| compound | symmetry | theory | result |
|---|---|---|---|
| EuCd2I6 | No. 166 | r²SCAN+rVV10 shifted to the HSE06 gap | refractive index at long wavelengths 2.06; electronic permittivity 4.25; refractive index at 589 nm 2.16; birefringence at long wavelengths 0.057; birefringence at 589 nm 0.104; onset of direct absorption at 1 per μm 2.36 eV |
| Cs2InTiCl6 | No. 71 | r²SCAN+U+rVV10 shifted to the HSE06 gap | refractive index at long wavelengths 1.90; electronic permittivity 3.62; refractive index at 589 nm 2.01; onset of direct absorption at 1 per μm 2.60 eV; calculated onset above band gap 0.11 eV; onset of direct absorption at 10 per μm 3.55 eV |
| ordered MgTe0.5S0.5 | No. 156 | r²SCAN+rVV10 shifted to the HSE06 gap | refractive index at long wavelengths 2.17; electronic permittivity 4.69; refractive index at 589 nm 2.27; birefringence at long wavelengths 0.040; birefringence at 589 nm 0.052; onset of direct absorption at 1 per μm 3.37 eV |
| Co3CrO8 | No. 12 | r²SCAN+U+rVV10 shifted to the HSE06 gap | refractive index at long wavelengths 2.71; electronic permittivity 7.36; refractive index at 589 nm 3.04; birefringence at long wavelengths 0.681; birefringence at 589 nm 0.858; onset of direct absorption at 1 per μm 2.26 eV |
| NaTlMgF6 | No. 102 | r²SCAN shifted to the HSE06 gap | refractive index at long wavelengths 1.48; electronic permittivity 2.20; refractive index at 589 nm 1.50; birefringence at long wavelengths 0.034; birefringence at 589 nm 0.036; Abbe number 50 |
| FrBaTaS4 | No. 11 | r²SCAN+rVV10 shifted to the HSE06 gap | refractive index at long wavelengths 2.14; electronic permittivity 4.57; refractive index at 589 nm 2.24; birefringence at long wavelengths 0.063; birefringence at 589 nm 0.079; Abbe number 15 |
| KNiIrF6 | No. 74 | r²SCAN+U shifted to the HSE06 gap | refractive index at long wavelengths 1.58; electronic permittivity 2.48; refractive index at 589 nm 1.60; birefringence at long wavelengths 0.042; birefringence at 589 nm 0.055; Abbe number 40 |
| Rb4CrS4 | P42/nmc | r²SCAN+rVV10 shifted to the HSE06 gap | refractive index at long wavelengths 1.95; electronic permittivity 3.81; refractive index at 589 nm 2.11; birefringence at long wavelengths 0.030; birefringence at 589 nm 0.076; onset of direct absorption at 1 per μm 2.45 eV |